formula; symmetry; case; method; remark; result
gas-phase dissociative electron attachment e⁻ + SnMe3(NH2) → SnMe3 + NH2⁻; -; -; PBE0-D3(BJ)//ωB97X-D3(BJ); not checked against measurements; thermochemical threshold energy at 0 K 2.64 eV
hydroxylated (0001) surface of α-quartz SiO2 with 9.7 geminal silanol groups nm⁻²; -; etch step (*O)2Si(OH)2 + COF2(g) → (*O)2SiF(OH) + COF(OH)(g) (COF2 replacing OH), 1.44 nm² surface cell; transition-state theory on r2SCAN+rVV10; this method missed its lab check on barriers; "log10 of the rate of crossing the barrier in s⁻¹ (from the gas at 1 Torr, per free site, 25 °C) -11.9; log10 of the rate of crossing the barrier in s⁻¹ (from the gas at 1 Torr, per free site, 250 °C) -6.8; log10 of the rate of crossing the barrier in s⁻¹ (from the gas at 1 Torr, per free site, 600 °C) -3.9; log10 of the rate constant of crossing the barrier in s⁻¹ (from the adsorbed state, 25 °C) -6.4; log10 of the rate constant of crossing the barrier in s⁻¹ (from the adsorbed state, 250 °C) 0.8; log10 of the rate constant of crossing the barrier in s⁻¹ (from the adsorbed state, 600 °C) 4.6"
thermal atomic layer deposition of ruthenium on the Ru(0001) surface with Ru(dmbd)(CO)3 followed by NH3 and then H2; -; doses: 10 Pa for 2 s then 100 Pa for 10 s then 100 Pa for 10 s, with 5 s purges, dmbd: 2,3-dimethylbutadiene; a mean-field microkinetic model on r2SCAN+rVV10//rev-vdW-DF2 (worse than guessing on published processes); "this model missed its lab check; the model has no sink for the precursor's carbon, so any that stays limits growth; no growth of Ru, with solid C favoured; that may be false, as this functional puts deposition too far uphill; not yet steady"; net Ru growth per cycle (100 °C) 0.0076 atoms/nm²
splitting of chemisorbed SiBr2Cl into adsorbed SiBr2 and a chlorine adatom on Si-terminated TaSi2(10-12); -; -; harmonic transition-state theory on optB88-vdW//rev-vdW-DF2; the same calculation in rev-vdW-DF2 missed its lab check on barriers; "log10 of the forward rate constant in s⁻¹ (200 °C) 11.0; log10 of the forward rate constant in s⁻¹ (300 °C) 11.2; log10 of the forward rate constant in s⁻¹ (400 °C) 11.4; log10 of the backward rate constant in s⁻¹ (300 °C, per site at unit coverages) 9.7"
gaseous Ti(C4H9O)(C6H6NO)2(OiPr) (C4H9O has SMILES CC(C)C[O-], C6H6NO has SMILES [O-]Cc1ccccn1); -; from the crystal with space group P21/c, 4 formula units per primitive cell; rev-vdW-DF2; -; "dipole moment 7.46 D; mean Ti-O bond length 1.886 Å; mean Ti-N bond length 2.274 Å"
the gas-phase ligand exchange ZrCl4 + SiH2I2 → ZrCl3I + SiH2ClI; -; -; PW6B95-D3(BJ)//ωB97X-D3(BJ); not checked against measurements; activation enthalpy at 298 K (from separated reactants, singlet path) 68.3 kJ/mol
atomistic model 2 of GeO2 on the (001) surface of germanium; -; "O atom (bonded to 2 Ge at 1.75 Å with an angle of 132°; 3.6 Å from the defect's centre; 1.0 Å into the Ge from the interface) at a Ge dangling bond (backed by two O and one Ge) (charge -1; 1.5 Å into the amorphous GeO2 from the interface) in a stack"; PBEsol ΔSCF on HSE06 geometries; "atoms' shifts narrowly missed their lab check; one small model of the interface; includes this model's interface dipole"; "core-level O 1s binding-energy shift (relative to the mean line inside the amorphous GeO2 without the defect) -1.44 eV; initial-state part of the O 1s shift (relative to the mean line inside the amorphous GeO2 without the defect) -0.46 eV; final-state (screening) part of the O 1s shift (relative to the mean line inside the amorphous GeO2 without the defect) -0.98 eV"
interstitial N segregated to the (101)[010] STGB of the θ phase CuAl2; -; most favorable segregation site, 1 solute per 0.92 nm²; r²SCAN; a lower structure of the clean boundary exists; "shortest N-Al distance from the solute 1.88 Å; Bader charge of the N solute -2.64 e; Voronoi volume of the N solute 9.9 Å³"
clean Si(001)-2×1; -; band of the Si-Cl stretch of Cl bonded to Si (one mode per cell) at the reacting site after the step SiH3Cl(g) → SiH2Cl* + H* (at the two atoms of one dimer (bare Si and bare Si)), 2.4 nm² cell; rev-vdW-DF2; the product may have lower forms; mean length of the stretching bonds 2.094 Å
GaAs; F-43m, cubic; ordered substitutional alloy with Al occupying 1/4 of the Ga sites, neutral Ga3AlAs4 supercell, space group P-43m, (111)[11-2] shear, all other stress components relaxed; r²SCAN; -; "strain energy (at 1.4% shear strain) 0.5 meV/atom; strain energy (at 3.5% shear strain) 3.2 meV/atom; strain energy (at 7% shear strain) 12.4 meV/atom; strain energy (at 10.5% shear strain) 27.0 meV/atom; strain energy (at 14% shear strain) 46.3 meV/atom; strain energy (at 17.5% shear strain) 69.5 meV/atom"
the aqueous cleavage of the Si-F bond of Si(OSiH3)(OH)2-F (a cluster model of fluorinated SiO2) by water; -; 3 further explicit waters, in pure water, an alternative to the lowest path found, associative path; PBE0-D3(BJ)/SMD//B3LYP-D4; this method missed its lab check; Gibbs energy barrier at 25 °C (largest rise from the reactants or any minimum reached first) 72.3 kJ/mol
the reaction CH2NH2* → CH2* + NH2* on Si-terminated NiSi2(111); -; -; RPBE//rev-vdW-DF2; -; activation barrier from the adsorbed reactant 1.08 eV
aqueous oxidation of the Si-Si bond of Si(SiH3)F2-SiH3 (a cluster model of silicon) by H2O2 with F⁻; -; 3 extra explicit H2O, preassociated etchant at 1 mol/L, multistep oxidation; LC-ωPBE-D3(BJ)/SMD//B3LYP-D4; "this method missed its lab check; the change with temperature is unreliable"; log10 of the Eyring rate per bond in s⁻¹ (80 °C, 1 mol/L of preassociated etchant) 3.0
V2AlC; P63/mmc, hexagonal; H interstitial, most stable site, H next to 3 V and 3 Al and 1 C; r²SCAN; -; "Bader charge of H -0.81 e; Bader volume of H 5.6 Å³"
isolated neutral F–Mn atom pair; -; zero of energy at infinitely separated atoms, lowest electronic state obtained; scalar-relativistic CCSD(T); not checked against measurements; interaction energy (1.5 Å apart) -2.335 eV
AlN (wurtzite), Er content 41.7% of cation sites; -; 0 GPa, one Al28Er20N48 quasirandom supercell, spatially uniform +P to −P switching through P6_3/mmc; PBEsol; "the same calculation in r2SCAN+rVV10 missed its lab check; real films switch at far lower fields"; "intrinsic coercive field from the path's steepest slope (forward) 12.6 MV/cm; intrinsic coercive field from the path's steepest slope (backward) 15.1 MV/cm"
gaseous MoO2(tBu-amd)2; -; tBu-amd: N,N'-di-tert-butylacetamidinato; PBE0-D3(BJ); -; "dipole moment 4.08 D; HOMO energy -5.90 eV; theoretical HOMO-LUMO gap 4.42 eV; zero-point energy 1599.4 kJ/mol; standard entropy at 298 K 835 J/(mol K); harmonic wavenumber of the strongest infrared band 1617 cm-1"
reaction Ti(NH3)CpCl3* → Ti(NH2)CpCl3* + H* on N/Ti-terminated TiN(100); -; -; harmonic transition-state theory on optB88-vdW//rev-vdW-DF2; the same calculation in rev-vdW-DF2 missed its lab check on barriers; "log10 of the forward rate constant in s⁻¹ (200 °C) 7.4; log10 of the forward rate constant in s⁻¹ (300 °C) 8.2; log10 of the forward rate constant in s⁻¹ (400 °C) 8.8; log10 of the backward rate constant in s⁻¹ (300 °C, per site at unit coverages) 3.2"
surface reaction Mo(C2H5)F4(ads) + H(ads) → MoF4(ads) + C2H6(ads) on Mo(110); -; -; optB88-vdW//rev-vdW-DF2; the same calculation in rev-vdW-DF2 missed its lab check; activation barrier from the separately adsorbed reactants 1.03 eV
Mo/o-Hf0.5Zr0.5O2/Mo stack in short circuit ((001)-oriented Pca2_1 film, (110)-oriented metal); -; 8 cation planes thick, ordered alloy, bcc Mo strained to fit the film, abrupt single-domain model, polarization counted from cubic fluorite, polarized from bottom to top, with one O vacancy between cation planes 5 and 6 from the bottom, on a site that is threefold in the bulk, one per 79 Å², neutral cell; r2SCAN+rVV10; "not checked against measurements; the defect is spread over several sites"; "vacancy formation energy (relative to O2 at 0 K, uncorrected) 6.64 eV; number of electrons that the defect gives the bottom electrode's own atoms (Bader) 0.22; number of electrons that the defect gives the top electrode's own atoms (Bader) 0.19"
low-density non-crystalline InGaZnO4 (mass density 5.24 g/cm³); -; "Zn atom (bonded to 4 O; 3.40 Å from the defect) at an O vacancy (charge +2; the missing O was bonded to 1 In, 1 Ga and 1 Zn; nearest metals In at 2.6 Å, Zn at 2.9 Å and Zn at 3.4 Å)"; HSE06 on r2SCAN geometries; "such values missed their lab check; a learned potential made the glass; includes a lasting rearrangement of the glass"; quadrupole coupling C_Q of ⁶⁷Zn -20.0 MHz
Ge; Fd-3m, cubic; ordered substitutional alloy with Si occupying 1/8 of the Ge sites, Ge7Si (P-43m), uncharged cell, stretched in the [111] direction with all other strains free to relax; HSE06 on r2SCAN geometries; on a coarse k-mesh that may miss the band edges; band gap (from the highest filled to the lowest empty level, so zero if the guest adds carriers, at r2SCAN's highest stress) 0.00 eV
N dangling bond (backed by two Si) near the interface of Si3N4 on the polar faces of GaN; -; 2.4 Å into the amorphous Si3N4 from interface 2, the N face, (000-1), of GaN against Si3N4, total charge 0, reaction: N• + H2 → N-H + H; r²SCAN; "one path at one site in one model; the released atom ends up bonded, not free; not checked against measurements"; forward barrier 0.91 eV
bare W(110) slab; -; "bis(ethylbenzene)molybdenum adsorbed on a full inhibitor layer of trimethoxy(propyl)silane (bound by Si(nPr)(OMe)3 → SiC5H13O2* + CH2O* + ½ H2; 2.0 per nm²), 1.48 nm² supercell"; transition-state theory on rev-vdW-DF2//r2SCAN+rVV10; "not checked against measurements; the reference layer relaxed to a lower form; with estimated vibrations"; "Arrhenius activation energy of molecular desorption (250 °C) 0.65 eV; log10 of the rate constant of molecular desorption in s⁻¹ (150 °C) 10.7; log10 of the rate constant of molecular desorption in s⁻¹ (250 °C) 12.2"
Ta-doped 2H-WSe2 (P63/mmc) with 4.17% of W sites substituted (6.7×10²⁰ cm⁻³); -; layered crystal in bulk form, neutral dopant superlattice, r2SCAN+rVV10 cell parameters of the undoped host, SOC excluded; TASK on r2SCAN+rVV10 geometries; "the same calculation in HSE06 missed its lab check; the sampled k-points may miss some valleys"; "optical effective mass (undoped host with as many holes in jellium) 0.817 m_e; unscreened plasma energy (undoped host with as many holes in jellium) 1.06 eV"
a-GaZnO (Ga:Zn = 1:1); -; "O atom (bonded to 3 Ga; 2.60 Å from the defect) at an O vacancy holding one H (charge +1; as H on metal; the missing O was bonded to 3 Ga; nearest metals Ga at 1.7 Å, Ga at 2.0 Å, Ga at 2.7 Å, Zn at 3.2 Å and Zn at 3.2 Å)"; HSE06 on r2SCAN geometries; "such values missed their lab check; a learned potential made the glass"; quadrupole coupling C_Q of ¹⁷O 4.93 MHz
oxygen vacancy in TaN(001)/amorphous SiO2/TaN(001) capacitor stack with 4.0 nm⁻² of additional oxygen; -; site in the amorphous SiO2 film with 2 Si bonds, 9.9 Å from the electrode's outermost plane at interface 2, 8.0×10¹³ cm⁻²; HSE06; one site in one model; "charge state at the electrode's Fermi level 0.00 e; number of Bader electrons that the electrode gains from the defect 0.02; shortest distance across the vacancy, Si-Si 2.44 Å"
non-crystalline Si3N4 with 4.3 surface NH2 and 4.3 surface NH per square nanometer; -; reaction N-H* + AlHMe2 → N-AlMe2* + H2 (AlHMe2 = hydridodimethylaluminium), 1.16 nm² supercell, gas pressure 10 Pa; transition-state theory on r2SCAN+rVV10; "this method missed its lab check on sticking probabilities; a higher saddle may lie on the way; its edge-sharing tetrahedra may be unusually reactive; one patch of a glass that a learned potential made; the slab has a lower form"; "Arrhenius activation energy of the reaction from the adsorbed state (250 °C) 0.62 eV; log10 of the prefactor of the reaction from the adsorbed state in s⁻¹ (250 °C) 13.0; log10 of the rate constant of the reaction from the adsorbed state in s⁻¹ (250 °C) 7.1; log10 of the reverse rate constant in s⁻¹ (250 °C) 11.2; log10 of the reaction probability per collision (250 °C) 0.0"
P42/nmc HfO2 containing 6.25 cation% Sn and non-compensating O vacancies on 3.12% of the O sublattice; -; stress-free, Hf30Sn2O62 SQS supercell, one configuration; PBEsol; the same calculation in r2SCAN+rVV10 missed its lab check; energy relative to the polar Pca21 phase 44.1 meV per formula unit
gaseous MoCl2(NCMe); -; name: (acetonitrile)dichloromolybdenum; B2GP-PLYP-D3(BJ)//ωB97X-D3(BJ); not checked against measurements; "vertical ionization energy 8.40 eV; adiabatic ionization energy (the cation is rearranged) 7.54 eV; vertical electron affinity 1.30 eV"
polar Pca2₁ Hf0.5Zr0.5O2 with cation-site fractions of 6.25% La and 6.25% Ta; -; (001) layer biaxially strained by -2%, one Hf14Zr14La2Ta2O64 quasirandom cell, no configurational averaging; PBEsol; not checked against measurements; "mean static permittivity (at fixed strain) 24.6; static permittivity normal to the film (at fixed strain) 26.2; mean optical permittivity 5.39; static permittivity along the long axis a (at fixed strain) 21.2; static permittivity along b (at fixed strain) 26.4; static permittivity along the polar axis c (at fixed strain) 26.2"
Ruddlesden-Popper-type Sr3Hf2O7; -; stress-free, space group Cmc21, the ideal Ruddlesden-Popper cell's axes a ≤ b, single domain at 0 K and fixed strain; LDA; not checked against measurements; "lowest principal static permittivity 17.0; middle principal static permittivity 23.0; highest principal static permittivity 29.7"